Calculated properties

Q: What does optB88-vdW//rev-vdW-DF2 give for HCOOH* → CHOH* + O* on Ir(211) precovered with 9.1 CO/nm² (1.09 nm² cell) (remark: not checked against measurements)?
A: The reaction energy (each species adsorbed separately) is 1.06 eV.

Q: What does r2SCAN on r2SCAN+rVV10 geometries give for a free-standing (010) film of 6 cation layers cut from antipolar orthorhombic (Pbca) HfO2 (indexed on a 10.0 × 5.2 × 5.0 Å cell, with 2 × (O replaced by 2 F) on each face per 50 Å² cell) (remark: not checked against measurements)?
A: The surface energy (mean of both faces, relative to the crystal and free HF and H2O at 0 K) is -0.05 J/m2, the energy relative to the bulk monoclinic (P21/c) phase and free HF and H2O at 0 K is 31.1 meV per cation, the energy of the crystal that it was cut from relative to the bulk monoclinic (P21/c) phase is 44.1 meV per cation and the magnitude of the difference between its faces' vacuum levels is 0.00 eV.

Q: What does DD-r2SCAN give for the complex formed by substitutional Hf on the Al site and a H interstitial defect in theta-Al2O3 (in its lowest form at each charge) (remark: not checked against measurements)?
A: The relaxation volume (charge 0) is 14.0 Å³, the slope of the formation energy with tensile biaxial strain in the (001) plane (charge 0) is -347 meV/% and the slope of the formation energy with tensile strain under uniaxial stress along [100] (charge 0) is -110 meV/%.

Q: What does rev-vdW-DF2 with HSE06 band edges give for substitutional K on the Ga site in GaSb-I (with the pure elements as reservoirs) (remark: an unsure finite-size correction; not converged with the cell's size; not checked against measurements)?
A: The formation energy with Fermi level in mid gap is 1.82 eV and the most stable charge with Fermi level in mid gap is -2 e.

Q: What does DD-PBE0 on HSE06 geometries give for the complex formed by substitutional Si on the Al site and a N self-interstitial in wurtzite AlN (charge -1, spin 1/2, about C1 symmetry, nucleus: Al with 4 N at 1.89 to 1.93 Å, 2.7 Å from the atom with the most spin) (remark: this charge is never the stable one; the isotropic part lacks core polarization)?
A: The isotropic ²⁷Al hyperfine coupling a is -4.18 MHz and the axial ²⁷Al hyperfine coupling b (A∥ = a + 2b) is 6.32 MHz.

Q: What does B3LYP-D4/C-PCM give for the third intermediate of the wet etch of Si₃N₄ by aqueous OH⁻, for cleavage of the Si-N bond of the cluster SiF3-NHSi(NH2)3 (3 further explicit waters, etchant at 1 mol/L, associative path; at this point: adduct)?
A: The Si-N distance (bond to the leaving group) is 2.084 Å, the Si-O distance (new bond) is 1.585 Å and the angle between the new bond and the bond to the leaving group is 92 degrees.

Task: estimate the transition-state theory on rev-vdW-DF2//r2SCAN+rVV10 result for the ligand transfer F* + SOCl2 → Cl* + SOFCl, which hands Cl to a top In atom (originally bonded to 3 O and 3 F) on fluorinated bixbyite In2O3(111), with 3.4 F per nm² (1.78 nm² cell) (remark: r2SCAN+rVV10 missed its lab check on barriers; a higher saddle may lie on the way; the barrier may be largely the molecule's release from another site; the products lie above the transition state; the reagent may bind far more strongly at the surface's O).
Answer: log10 of the rate constant of crossing the barrier in s⁻¹ (from the adsorbed state, 150 °C) -2.4, log10 of the rate constant of crossing the barrier in s⁻¹ (from the adsorbed state, 250 °C) 0.4 and log10 of the rate constant of crossing the barrier in s⁻¹ (from the adsorbed state, 350 °C) 2.4

Q: What does B2GP-PLYP-D3(BJ)//ωB97X-D3(BJ) give for the gas-phase dissociative ionization e⁻ + TiEt4 → TiEt3 + C2H5⁺ + 2 e⁻ (remark: not checked against measurements)?
A: The thermochemical threshold energy at 0 K is 10.78 eV.

Task: estimate the r2SCAN+rVV10 result for the reaction Si-O + HCl → Si-Cl + H-O of one molecule with one Si-O bond in amorphous SiOCN with 11 at.% H (Si40O40N18C10H14 model) (at one 1.63 Å bond picked for a low transition state and for a low product, with the attacked Si bonded to 4 O, and the leaving O to 2 Si at an angle of 144° to the bond) (remark: this method missed its lab check on reaction energies; the glass is a bond-switching model).
Answer: reaction energy (from the free gas and the empty glass, negative if favourable) -0.39 eV

Q: What does ωB97M-V/C-PCM//B3LYP-D4 give for aqueous Mo-O scission with H2PO4⁻ as the etching species (MoO2(OH)-OMoO2OH cluster for MoO3) (3 further explicit waters, etchant at 1 mol/L, a path on which the metal first binds the new group) (remark: this method missed its lab check; includes the metal's uptake of water; the metal may hold too few waters; forms with a further bridge, which can be much lower, were left out)?
A: The Gibbs energy of the first intermediate relative to the separated reactants (with the bond whole and a new group other than water on the metal, 25 °C) is -68.2 kJ/mol, the Gibbs energy of the second transition state relative to the separated reactants (H transfer, 25 °C) is -38.5 kJ/mol, the Gibbs energy of the second intermediate relative to the separated reactants (with the bond whole and a new group other than water on the metal, 25 °C) is -71.5 kJ/mol and the Gibbs energy of the third transition state relative to the separated reactants (Mo-O breaks, 25 °C) is -36.9 kJ/mol.

Q: What does PBE0-D3(BJ) on r2SCAN+rVV10 geometries give for the reaction Si-Si + NH3 → Si-NH2 + H-Si of one molecule with one Si-Si bond in amorphous SiOₓ with x = 1.75 (modelled as Si40O70) (at one 2.3 Å bond picked for a low product, with the attacked Si bonded to 3 O and 1 Si, and the leaving Si to 3 O and 1 Si at angles of 110°, 110° and 111° to the bond) (remark: the glass is a bond-switching model)?
A: The theoretical gap of the cell at Γ (before the molecule comes) is 6.37 eV, the theoretical gap of the cell at Γ (with the molecule beside it, before it reacts) is 6.32 eV, the theoretical gap of the cell at Γ (at the transition state) is 6.31 eV and the theoretical gap of the cell at Γ (in the product) is 6.33 eV.

Task: estimate the HISS result for the complex formed by substitutional Mg on the Si site and a Li interstitial defect in α-quartz SiO2 (P3221, No. 154) (net spin 2 μB at charge +1 and 1 μB at charge 0) (remark: the spin is unsure; such values missed their lab check).
Answer: vertical emission energy if radiative (electron capture at charge +1) 5.60 eV, vertical photoionization energy (electron release from charge 0) 8.64 eV, vertical emission energy if radiative (hole capture at charge 0) 0.34 eV and vertical photoionization energy (hole release from charge +1) 3.38 eV

Q: What does DFT-r2SCAN give for cleavage through a sheet of C on Si sites in the (001) plane of MoSi2 (I4/mmm) (C11b structure, 2.44 C per nm² or 1 per 4 primitive cells of the plane, neutral cell, cut between atomic planes 1.33 Å apart, with Si outermost on both sides, with C in the crystal before cleaving)?
A: The Bader charge of C is -1.22 e, the shortest C-Si distance is 2.102 Å and the expansion normal to the sheet is -0.02 Å.

Task: estimate the ωB97M-V/SMD//B3LYP-D4 result for the third transition state in the aqueous cleavage of the Si-Si bond of Si(NH2)3-SiH3 (a cluster model of silicon-rich nitride) by HF2⁻ (3 further explicit waters, etchant at 1 mol/L, associative path; at this point: Si-Si breaks).
Answer: Si-Si Wiberg bond order (bond to the leaving group) 0.24, intrinsic atomic orbital charge on the central Si 1.79 e and intrinsic atomic orbital charge on the leaving Si -0.26 e

Q: What does DFT-r2SCAN give for a Ga atom (bonded to 4 O; 3.82 Å from the defect) at interstitial H (charge -1; as a hydroxyl; nearest metals Zn at 2.4 Å, Ga at 2.5 Å, Ga at 2.6 Å, Zn at 2.7 Å and Ga at 3.0 Å) in amorphous Ga-Zn oxide (Ga:Zn = 1:1) (remark: such values missed their lab check; a learned potential made the glass; metals trap two of the electrons; includes a lasting rearrangement of the glass)?
A: The quadrupole coupling C_Q of ⁷¹Ga is 13.7 MHz and the field-gradient asymmetry η is 0.84.

Q: What does G0W0@ωB97X-D3(BJ)//ωB97X-D3(BJ) give for gaseous GeCl3(hfac) (name: trichloro(hexafluoroacetylacetonato)germane)?
A: The binding energy of occupied level 1 (counted from the highest, with levels of like energy grouped) is 10.9 eV, the binding energy of occupied level 2 (counted from the highest, with levels of like energy grouped) is 11.3 eV, the binding energy of occupied level 3 (counted from the highest, with levels of like energy grouped) is 12.2 eV, the binding energy of occupied level 4 (counted from the highest, with levels of like energy grouped) is 12.4 eV, the binding energy of occupied level 5 (counted from the highest, with levels of like energy grouped) is 12.7 eV and the binding energy of occupied level 6 (counted from the highest, with levels of like energy grouped) is 12.9 eV.